Calculated properties

When B bound to the Ni vacancy in AlNi (Pm-3m) (B coordinated by 8 Al and 6 Ni) is calculated with DFT (r2SCAN) (remark: rough, from a coarse k-mesh), the relaxation volume is -2.6 Å³.

We ran LAK on r2SCAN geometries on an In atom (bonded to 5 O; 3.20 Å from the defect) at interstitial H (charge -1; as H on metal; nearest metals Zn at 1.6 Å, Ga at 1.8 Å, In at 3.0 Å, In at 3.2 Å and Zn at 3.3 Å) in amorphous In-Ga-Zn oxide (In:Ga:Zn = 2:1:1) (remark: such values missed their lab check, which had only other elements; a learned potential made the glass; usually not the lowest form at this charge) and found that its quadrupole coupling C_Q of ¹¹⁵In is 156 MHz.

When TiN(111) with 1 ML O on the next N sites, H on 1/3 of the O, and adsorbed MoO2Cl2 (undissociated, 1.08 molecules/nm²) is calculated with vdW-DF2 (remark: not checked against measurements; an idealized termination), the adsorption energy (negative if bound) is -1.01 eV.

When an O atom (bonded to 2 In, 1 Ga and 1 Zn; 3.07 Å from the defect) at interstitial H (charge -1; as a hydroxyl; nearest metals Zn at 2.6 Å, Zn at 2.7 Å, In at 2.7 Å, In at 2.9 Å and Zn at 3.4 Å) in amorphous InGaZnO4 is calculated with LAK on r2SCAN geometries (remark: such values missed their lab check; a learned potential made the glass; it may ionize in a larger cell; metals trap two of the electrons, and in HSE06 such forms are almost never as stable as charge +1), the quadrupole coupling C_Q of ¹⁷O is 2.24 MHz.

When the 2H polytype of WS2 (P63/mmc) with chlorine replacing 6.25% of the sulfur (2.3×10²¹ dopant atoms per cm³) (bulk layered host at its undoped r2SCAN+rVV10 lattice constants, regularly spaced neutral dopants, without spin-orbit effects) is calculated with r2SCAN on r2SCAN+rVV10 geometries (remark: the same calculation in HSE06 missed its lab check), the calculated change in the band gap (undoped host with as many electrons in jellium) is -0.011 eV.

When Sn(NMe2)4 adsorbed on amorphous Si3N4 with 4.3 NH2 and 4.3 NH per nm² (coverage 0.86 per nm², intact) is calculated with rev-vdW-DF2//r2SCAN+rVV10 (remark: not checked against measurements; partly dissociated, with a bond stretched by over 18%; one small patch, and a learned potential made the glass; the surface is metastable, as it has a lower form; a bond of the surface opens), the adsorption energy (negative if bound) is -1.51 eV.

We ran DFT (r2SCAN) on V_O defect in the interface region of SiO2 on GaN(1-100) (layer: amorphous SiO2, distance from interface 2: 2.2 Å, bonded atoms: 2 Si) (remark: one site in one model; shallow levels aren't counted) and found that its stable charge with the Fermi level at the VBM of GaN is 2 e and its stable charge with the Fermi level at the CBM of GaN is 0.00 e.

We ran harmonic transition-state theory on optB88-vdW//rev-vdW-DF2 on the reaction SiHBr3* → SiHBr2* + Br* on Si-terminated tetragonal MoSi2(112) (remark: the same calculation in rev-vdW-DF2 missed its lab check on barriers) and found that its log10 of the forward rate constant in s⁻¹ (200 °C) is 8.1, its log10 of the forward rate constant in s⁻¹ (300 °C) is 8.9, its log10 of the forward rate constant in s⁻¹ (400 °C) is 9.4, its log10 of the backward rate constant in s⁻¹ (300 °C, per site at unit coverages) is -3.9 and its log10 of the reaction probability per collision from the gas (300 °C) is -2.9.

We ran PBEsol on rescaled r2SCAN geometries on an unsupported (100) film with a thickness of 0.47 nm, made of Mo (Im-3m) (thickness 3 ML, temperature 300 K, current direction [011]) (remark: not checked against measurements) and found that its ballistic conductance per width is 9.79 G₀/nm, its ballistic conductance per cross-sectional area is 1.62 ×10¹⁵ S/m², its ratio to the bulk's ballistic conductance per area is 1.31, its ratio to the bulk's conductivity (at the same constant relaxation time) is 0.777 and its share of the ballistic conductance in the majority spin channel is 61 %.

We ran CCSD(T)//PBE0-D3(BJ) on the gas-phase reaction Zn(C2H5)(hfac) → Zn(hfac) + C2H5 (hfac: hexafluoroacetylacetonate) (remark: not checked against measurements) and found that its reaction enthalpy at 298 K is 294.2 kJ/mol.

When gaseous MoO2F is calculated with PBE0-D3(BJ), the dipole moment is 2.03 D, the HOMO energy is -7.60 eV, the calculated HOMO-LUMO gap is 3.88 eV, the zero-point energy is 20.8 kJ/mol and the standard entropy at 298 K is 308 J/(mol K).

We ran RPBE//rev-vdW-DF2 on the Co(0001)-mediated cleavage SiH2N(C(CH3)(NCH(CH3)2))(CH(CH3)2)_ads → iPr-amd_ads + SiH2_ads (iPr-amd: N,N'-diisopropylacetamidinate) (remark: not checked against measurements) and found that its reaction energy (each species adsorbed separately) is 0.02 eV.

We ran hybrid DFT (HSE06) on amorphous In-Ga-Sn-O (In:Ga:Sn = 1:1:1) (remark: a learned potential made the glass; not checked against measurements) and found that its mean electron effective mass is 0.248 m_e.

We ran DFT (r2SCAN) on the complex formed by H at an interstitial site and H at an interstitial site in α-quartz O2Si (P3221) (charge state 0) and found that its Bader charge of O (mean over 4 atoms 2.4 Å from the defect's centre) is -1.62 e, its Bader charge of O (mean over 2 atoms 2.5 Å from the defect's centre) is -1.61 e, its Bader charge of Si (mean over 2 atoms 2.5 Å from the defect's centre) is 3.23 e, its Bader charge of O (mean over 2 atoms 2.7 Å from the defect's centre) is -1.62 e, its Bader charge of Si (mean over 2 atoms 2.8 Å from the defect's centre) is 3.23 e and its Bader charge of Si (mean over 2 atoms 3.1 Å from the defect's centre) is 3.23 e.

We ran r2SCAN+rVV10//rev-vdW-DF2 on the dissociation of adsorbed C2H5 into adsorbed CH3 and CH2 on Si-terminated ZrSi2(021) (lattice parameters c < a < b) (remark: not checked against measurements) and found that its reaction energy (each species adsorbed separately) is -0.23 eV.

We ran optB88-vdW//rev-vdW-DF2 on a (011)-oriented surface of PtSi (Pnma) (outer planes as cut: Si2/Pt2/Pt2/Si2 at depths of 0.0/0.9/1.2/2.1 Å, axes: 5.7 × 3.6 × 6.0 Å) (remark: not checked against measurements) and found that its surface energy is 1.22 J/m².